Computed values

Q: What does RPBE//rev-vdW-DF2 give for MoF5(ads) → MoF4(ads) + F(ads) on Si-terminated Mo5Si3(110) (remark: it probably has a faster way to split; the top lies below the separated reactants or products)?
A: The transition-state energy relative to the adsorbed reactant is -0.01 eV and the apparent activation energy relative to the gas-phase reactant is -1.19 eV.

Task: estimate the LAK on r²SCAN geometries result for a Ga atom (with a share of the trapped electrons; neighbours O at 1.84, 1.96 and 1.99 Å; nearest metal Ga at 2.46 Å; 3.64 Å from the defect) at interstitial H (charge -1; as a hydroxyl; nearest metals Zn at 2.6 Å, In at 2.6 Å, In at 2.7 Å, Ga at 3.0 Å and In at 3.4 Å) in amorphous InGaZnO4 (cooled at 270 K/ps) (remark: such values missed their lab check; a learned potential made the glass; metals trap two of the electrons, and in HSE06 such forms are almost never as stable as charge +1).
Answer: ⁷¹Ga quadrupolar coupling constant C_Q 23.3 MHz and electric field gradient asymmetry parameter 0.20

Task: estimate the transition-state theory on rev-vdW-DF2//r²SCAN+rVV10 result for the reaction N-Hf(NEtMe)3* + NH3 + NH3 → N-Hf(NH2)(NEtMe)2* + HNEtMe + NH3 (co-reactant's ligand exchange; following N-H* + Hf(NEtMe)4 → N-Hf(NEtMe)3* + HNEtMe; the grafted Hf is bonded to one NH and one NH2 of the surface) on β-Si3N4(0001) bearing 6.0 NH2 groups and 6.0 NH groups per nm² (surface cell area 1.50 nm²) (remark: r2SCAN+rVV10 missed its lab check on barriers; the products lie above the transition state).
Answer: log10 of the rate constant in s⁻¹ from the adsorbed state at 100 °C 1.9, log10 of the rate constant in s⁻¹ from the adsorbed state at 200 °C 4.0, log10 of the rate constant in s⁻¹ from the adsorbed state at 300 °C 5.3 and log10 of the rate constant in s⁻¹ from the adsorbed state at 400 °C 6.3

Q: What does rev-vdW-DF2 give for substitutional Sb at a site 4.6 Å below the Ru(10-10) surface?
A: The Sb height above the topmost atoms of the clean surface is -4.57 Å, the Δr(Sb) relative to the lattice site is 0.02 Å, the Sb–Ru NN distance is 2.71 Å, the Bader effective charge of Sb is 0.47 e and the maximum displacement of the host atoms is 0.10 Å.

Q: What does DFT (PBEsol) give for an adsorbed zinc cluster of 4 atoms on the clean Ti-terminated TiN(111) surface (most favorable lying-down configuration) (remark: the slab's magnetism may be an artefact)?
A: The shortest Zn-Zn bond length in the cluster is 2.69 Å, the shortest adsorbate–Ti(surface) distance is 2.53 Å, the Q_Bader of the cluster is -1.88 e, the net spin magnetization of the cluster by Hirshfeld partitioning is 0.0 μ_B and the cluster adhesion energy referenced to the unrelaxed gas-phase cluster in its supported shape (positive means bound) is 7.41 eV.

Q: What does r²SCAN-D4//ωB97X-D3(BJ) give for dissociative electron ionisation of an isolated CH3CF=CH2 molecule into CH3CCH2⁺, atomic fluorine and 2 outgoing electrons (parent molecule: 2-fluoropropene)?
A: The E_th (thermochemical, 0 K) is 12.72 eV.

Task: estimate the RPBE//r²SCAN+rVV10 result for the reaction HfCp(NMe2)3 → Hf(C5H5)(NMe2)2* + NMe2* (dissociative adsorption) on m-HfO2(-111) (clean) (surface cell area 1.31 nm²) (remark: not checked against measurements).
Answer: reaction energy relative to the separated reactants 0.87 eV and energy of reaction from isolated reactants to product, at the best site identified -0.04 eV

Q: What does PBEsol ΔSCF on r²SCAN+rVV10 geometries give for a C atom (in CH3In; bonded to 3 H and In) of reacted InMe3 (split into CH3In (on Si) and 2 × CH3 (on Si)) on clean (100) surface of silicon with p(2×2) ordering of buckled dimers (surface coverage 0.85 nm⁻²) (remark: not checked against measurements; other products may be lower)?
A: The C 1s XPS chemical shift vs. gas-phase In(CH3)3 (C bonded to 3 H and In) is -0.86 eV.